DFT results

When B2 ScCu is calculated with r2SCAN, the E_f is -0.27 eV atom⁻¹. We ran r2SCAN+U on orthorhombic CdCoMn2Ti2O8 in Imm2 and found that its E_f is -2.34 eV atom⁻¹. When rhombohedral TiMo6S8 in R-3 is calculated with PBEsol, the V/N is 16.6 Å³ per atom. We ran r2SCAN on the (01-12) rhombohedral Sc3HfIrPt3BiSb3 surface in R3m (remark: may be polar) and found that its surface energy is 1.40 J/m2. When trigonal V9TlSn2 in P-3c1 is calculated with r2SCAN, the magnetic moment per atom is 0.00 μ_B/atom. We ran r2SCAN on the (10-12) trigonal VRu3Ge2 surface in P-3m1 and found that its WF is 4.64 eV. We ran r2SCAN on Pt2O3 in Cccm and found that its max. atomic moment is 0.33 μ_B, its net magnetization is 0.03 T, its absolute spin polarisation at the Fermi level is 12 % and its magnetic energy difference ΔE = E_other − EFM (lowest-energy other order) is -20 meV per magnetic atom. When monoclinic Na2S4O6·2H2O in C2 is calculated with r2SCAN+rVV10, the ρ is 2.22 g cm⁻³, the signed distance to the hull of all other phases (positive above) is 41 meV per atom and the atomization energy per atom is 3.91 eV atom⁻¹. We ran r2SCAN+rVV10 on Sn3O5 in P21/c and found that its ρ is 6.67 g cm⁻³, its signed distance to the hull of all other phases (positive above) is 22 meV per atom and its atomization energy per atom is 4.89 eV atom⁻¹. We ran r2SCAN on trigonal NbV2C2Se2 in P-3m1 (remark: the magnetic order is undecided) and found that its max. atomic moment is 0.36 μ_B, its net magnetization is 0.09 T, its absolute spin polarisation at the Fermi level is 9 % and its magnetic energy difference ΔE = E_other − EFM (lowest-energy other order) is 0.0 meV per magnetic atom. We ran r2SCAN on Cs5AuSn4 in I-4 and found that its magnetic moment per atom is 0.00 μ_B/atom. When tetragonal Mn3PtSb2 in P-4m2 is calculated with r2SCAN, the magnetic moment per atom is 0.84 μ_B/atom. We ran r2SCAN+rVV10 on the (103) tetragonal ZnSnSb2 surface in I-42d and found that its surface energy is 0.72 J/m2. When rhombohedral Ir(NO2)3 in R-3 is calculated with HSE06, the calculated E_gap is 3.30 eV. When orthorhombic MnGa2Si3 in Pmm2 is calculated with r2SCAN, the V/N is 17.7 Å³ per atom. When Al4TaNb3O16 in P2 is calculated with HSE06, the calculated E_gap is 4.82 eV. When monoclinic Mn2WO4 in P21/c is calculated with r2SCAN+U, the E_f is -1.95 eV atom⁻¹. We ran r2SCAN on Y2MoN3 in C2/m and found that its magnetic moment per atom is 0.00 μ_B/atom. When IrZn2Sb in P41212 is calculated with r2SCAN+rVV10, the ρ is 10.22 g cm⁻³, the signed distance to the hull of all other phases (positive above) is 113 meV per atom, the atomization energy per atom is 3.64 eV atom⁻¹ and the DOS(EF) is 0.01 per eV per atom. When tetragonal Ra2Sb in I4/mmm is calculated with r2SCAN+rVV10, the E_f is -0.94 eV atom⁻¹. When BaIn2ZrN4 in I-42m is calculated with r2SCAN, the calculated E_gap is 0.48 eV. When orthorhombic Mn2Ni3Si3 in Pnma (nonmagnetic calculation) is calculated with r2SCAN, the ρ is 6.99 g cm⁻³, the atomization energy per atom is 4.57 eV atom⁻¹ and the DOS(EF) is 0.623 per eV per atom. We ran r2SCAN+rVV10 on La2FeTe4 in P21 and found that its V/N is 32.5 Å³ per atom. When orthorhombic Ag2ScRuO5 in Pnma is calculated with r2SCAN, the E_f is -1.36 eV atom⁻¹. We ran r2SCAN+U on CrVO4-type TiPO4 and found that its max. atomic moment is 0.70 μ_B, its net magnetization is 0.00 T and its magnetic energy difference ΔE = E_other − EFM (lowest-energy other order) is -20 meV per magnetic atom. When Fe2OF4 in P21/c is calculated with r2SCAN+U, the E_f is -2.38 eV atom⁻¹. When rhombohedral NiAu4 in R-3m is calculated with r2SCAN, the calculated E_gap is 0.00 eV. When the (131) orthorhombic VCr2C surface in Cmcm (nonmagnetic calculation) is calculated with r2SCAN, the surface energy is 3.22 J/m2. When triclinic GaReI6 in P-1 is calculated with r2SCAN+rVV10, the E_f is -0.29 eV atom⁻¹. We ran r2SCAN+rVV10 on orthorhombic BiOS in Cmce and found that its calculated direct band gap is 1.49 eV. We ran r2SCAN on rhombohedral Ta3O in R-3c and found that its ρ is 15.76 g cm⁻³, its signed distance to the hull of all other phases (positive above) is 210 meV per atom, its atomization energy per atom is 7.57 eV atom⁻¹ and its DOS(EF) is 0.63 per eV per atom. When orthorhombic YBO3 in Pnma is calculated with r2SCAN, the calculated E_gap is 5.52 eV.